First-principles data

hydroxylated α-Al2O3(0001), with 15.3 bridging OH per nm², band of the Al-O stretch of O bonded to two Al and Hf (mixed with the Hf-O stretch of O bonded to two Al and Hf; one mode per cell) at the reacting site before the step O-H* + O-Hf(OH)3* → (O)2Hf(OH)2* + H2O (earlier: HfCl4 binds at O-H and loses Cl as HCl, then H2O replaces the grafted group's Cl with OH, releasing HCl (three times)), 1.4 nm² cell by PBEsol (remark: not checked against measurements) → infrared intensity per cell for polarization perpendicular to the surface 68 km/mol
cubic Ir [Fm-3m], (111) cleavage through a layer of substitutional Os on Ir sites, 3.91 Os atoms/nm² (1 per 4 primitive surface cells), charge-neutral supercell, cleaved between atomic layers 2.22 Å apart by r2SCAN+rVV10 on r2SCAN geometries (remark: the same calculation in r2SCAN missed its lab check) → relaxed ΔW<sub>sep</sub> per Os atom (bulk-to-surface E<sub>seg</sub>, negative if embrittling) 0.27 eV, relative change in relaxed work of separation with respect to the pure crystal 2.8 %
the reactant complex of the gas-phase protolysis MoO2(acac)2 + CH3CH(CH3)OH → MoO2(CH3CH(CH3)O)(acac) + Hacac, singlet; Hacac: acetylacetone (enol), acac: acetylacetonate by ωB97M-V//ωB97X-D3(BJ) (remark: not checked against measurements) → relative enthalpy at 298 K (vs. separated reactants) -40.3 kJ/mol
EtOH adsorbed on amorphous Ta2O5 with 4.7 OH per nm², molecular adsorption, coverage 0.79 nm⁻² by rev-vdW-DF2//r2SCAN+rVV10 (remark: not checked against measurements; one small patch, and a learned potential made the glass; the surface is metastable, as it has a lower form) → binding energy to the surface (negative if bound) -0.90 eV
c-HfO<sub>2</sub> (100) slab in vacuum (Fm-3m, 6 cation layers), adsorbate density 2 H<sub>2</sub>O/25 Å² on each face by r2SCAN+rVV10 (remark: this method missed its lab check; the film left that phase as it relaxed, and what it became depends on the search; the bare film was held to its symmetry) → ΔE per adsorbed H<sub>2</sub>O with respect to the clean film (negative when adsorption is favored) -2.782 eV
SiO<sub>2</sub>(101) (α-cristobalite, 4.9 single silanols/nm²), band of the O-H stretch of weakly hydrogen-bonded OH bonded to Si and Zn (one mode per cell) at the reacting site before the step Zn-O-H* + Hf(NMe2)4 → Zn-O-Hf(NMe2)3* + HNMe2 (earlier: ZnMe2 binds at O-H and loses Me as CH4, then H2O replaces the grafted group's Me with OH, releasing CH4), in-plane cell area of 1.6 nm² by rev-vdW-DF2 → avg. bond length (stretching bonds) 0.982 Å
a shorted capacitor of polar (Pca21) Hf0.5Zr0.5O2 (001) between Ti-ended TiN(111) electrodes, 8 cation planes thick, ordered alloy, rock-salt TiN strained to fit the film, single domain, polarization counted from cubic fluorite, with Al in place of all the outermost cations and 1/2 O removed for each outermost cation at its top interface, polarized away from the top interface by PBEsol on r2SCAN+rVV10 geometries (remark: not checked against measurements; the film became distorted at an interface; the reference film became distorted at an interface) → Δ(E<sub>CBM</sub> − E<sub>F</sub>) at the top interface relative to the stoichiometric termination 0.57 eV
hexagonal Ti<sub>2</sub>AlC [P6<sub>3</sub>/mmc], Rh diffusing by the vacancy mechanism, substitutional on the Al site, paired with V_Al by r2SCAN (remark: this method missed its lab check) → diffusion activation energy at constant vacancy concentration 0.65 eV
monoclinic ZrO2 [P21/c], Au on Zr's site, net spin 1 μB at charge -4 and 0 μB at charge -5 by HISS (remark: it has rearranged away from the named sites; one charge is never the lowest (negative U); an unsure charge correction; this method missed its lab check) → E(4-/5-) - E<sub>VBM</sub> 4.76 eV, E<sub>CBM</sub> - E(4-/5-) 1.38 eV
SiGe (F-43m) with Zn on 3.12% of the Si sites (7.3×10²⁰ cm⁻³), ordered alloy, periodic array of neutral dopants, at the undoped r2SCAN lattice, no spin-orbit coupling by r2SCAN (remark: not checked against measurements) → free holes per dopant 2
rock-salt PbSe [Fm-3m], interstitial Zn by DD-RSH-CAM → minimum Zn–Se interatomic distance in charge state +2 2.51 Å
rhombohedral BaTiO<sub>3</sub> [R3m], Zn<sub>i</sub> center by HSE06 (remark: a lower state may be missing; the host's gap is unsure; this method missed its lab check) → E(2+/+) - E<sub>VBM</sub> 3.44 eV, E<sub>CBM</sub> - E(2+/+) 0.72 eV
pristine NiSi(010) in the Pnma setting with b as the smallest lattice parameter, intact adsorbed WCl5, surface coverage 0.89 nm⁻² by r2SCAN on r2SCAN+rVV10 geometries (remark: the thin slab distorts; the surface is metastable, as it has a lower form; at best metastable, as a reacted form is lower) → WF after adsorption 5.43 eV
Pmc21 MgZnO<sub>2</sub> doped with 2.6×10^21 cm^-3 Ce on Zn sites (12.5% substitution), ordered alloy, neutral dopants in a periodic supercell, undoped r2SCAN lattice parameters, without SOC by TASK on r2SCAN geometries (remark: not checked against measurements; its carriers are neither clearly free nor bound) → mean energy of the minority-spin Ce f level in the conduction band (above the valence band edge) 6.82 eV, bottom of the minority-spin Ce f level in the conduction band (above the valence band edge) 5.95 eV, top of the minority-spin Ce f level in the conduction band (above the valence band edge) 9.43 eV, filling of the minority-spin Ce f level in the conduction band 0.0 %, share on Ce of the minority-spin Ce f level in the conduction band 82 %
Pb2ZrTiO6 [R3m], Re on Ti's site by r2SCAN with HSE06 band edges (remark: a charge may not be stable; such peaks were too low in GaN) → PL band maximum ħω_max for radiative capture of a VBM hole in charge state +1 1.19 eV
zinc-blende GaAs, S<sub>As</sub>-Mg<sub>Ga</sub> complex, charge 0, atom: Mg with 1 S at 2.49 Å and 3 As at 2.55 Å, part of the defect by r2SCAN → ground-state Bader charge of Mg 1.55 e
hydrogen interstitial (H_i) in amorphous In-Sn oxide with In:Sn = 5:1, 155-atom supercell, sample 2, E<sub>F</sub> at the CBM, referenced to ½H<sub>2</sub> by DD-PBE0 (remark: a learned potential made the glass; not checked against measurements; corrected for the glass's own relaxation) → E<sub>f</sub> at the most stable site (q = +1) -1.59 eV
a single Ag adatom at an A step (with a square microfacet) of Zn(0001) by r2SCAN+rVV10 (remark: this method missed its lab check on barriers) → upper-terrace surface diffusion activation energy, hop mechanism 0.001 eV, barrier to adatom hopping along the ascending step edge, on the lower terrace side 0.265 eV, step-edge crossing barrier for a downward hop, referenced to the adatom at the upper edge 0.036 eV, Ehrlich–Schwöbel barrier via hopping (saddle-point energy at the step minus that on the terrace) -0.112 eV, downhill exchange barrier at the step, from the upper edge 0.025 eV, ΔE<sub>ES</sub> for the exchange mechanism, E<sub>TS</sub>(descent) − E<sub>TS</sub>(terrace) -0.123 eV
reaction Rh(acac)(cod)* → Rh(acac)* + cod* on Rh(211) precovered with 5.6 CH3 per nm², 1.78 nm² cell, acac: acetylacetonate, cod: 1,5-cyclooctadiene by RPBE//rev-vdW-DF2 (remark: the layer rearranges into a higher form than its reference, and a lower one may exist; a lower path may have been missed; DFT didn't follow the whole path; the reactant is unbound in this method, so this means little) → transition-state energy relative to the adsorbed reactant 2.83 eV
Al(CH<sub>3</sub>)<sub>2</sub>Cl* on Al/Co-terminated CoAl(110) precovered with 3.3 PF<sub>3</sub>/nm², in-plane cell area 0.91 nm² by optB88-vdW//rev-vdW-DF2 (remark: the same calculation in rev-vdW-DF2 missed its lab check on clean surfaces; an adsorbate has partly split; an adsorbed state may be short-lived; it may split as it lands) → ΔΔE_ads vs. clean surface (positive = weaker binding) 0.28 eV
cubic SrTiO<sub>3</sub>:F (Pm-3m) with F_O on 1.23% of O sites, 6.2×10²⁰ cm⁻³, periodic neutral impurities, r2SCAN lattice of the undoped host, spin-orbit coupling neglected by TASK on r2SCAN geometries (remark: not checked against measurements; forms that distort the whole host were lower) → electron–dopant scattering potential (rms matrix element × cell volume) for states 0.54 Å⁻¹ apart and 0.04 eV from the band edge 3 eV Å³
elementary step *HfNCl → *HfCl + *N on the Hf/N-terminated (100) facet of HfN by harmonic transition-state theory on RPBE//rev-vdW-DF2 → 200 °C forward rate constant, log10(k/s⁻¹) -19.6, 300 °C forward rate constant, log10(k/s⁻¹) -13.9, 400 °C forward rate constant, log10(k/s⁻¹) -10.0, 300 °C reverse rate constant per site at unit coverages, log10(k/s⁻¹) 11.1
ScAl7N8 [Cm], interstitial Ag, an ordered alloy by r2SCAN with HSE06 band edges (remark: a lower state may be missing; not converged with the cell's size; less sure for a partly filled d or f shell; the host's gap may be too narrow) → E(+/-) - E<sub>VBM</sub> 4.57 eV, E<sub>CBM</sub> - E(+/-) 0.77 eV
amorphous Ga-Zn oxide (Ga:Zn = 1:2), O atom (neighbours Ga at 1.86 Å (which has 4 O), Zn at 1.97 Å (4 O), Zn at 2.01 Å (4 O), Zn at 2.34 Å (4 O); 1.54 Å from the defect) at an O vacancy (charge +2; the missing O was bonded to 2 Ga and 2 Zn; nearest metals Zn at 1.6 Å, Zn at 2.1 Å, Ga at 2.4 Å, Ga at 2.9 Å and Zn at 3.1 Å) by LAK with a full core hole on r2SCAN geometries (remark: such values missed their lab check; a learned potential made the glass; includes a lasting rearrangement of the glass) → O K-edge onset energy relative to that of the same atom in the defect-free cell 0.67 eV, defect-induced shift of the same atom's O K-edge absorption centroid -0.37 eV